We ran HSE06+SOC on conduction electrons in orthorhombic Ca2BiO2(AsO4) (Cmc21) and found that its maximum PF/τ at room temperature is 9.6 ×10¹⁰ W/(m K² s), its maximum PF/τ at 600 K is 19 ×10¹⁰ W/(m K² s) and its maximum PF/τ at 900 K is 25 ×10¹⁰ W/(m K² s).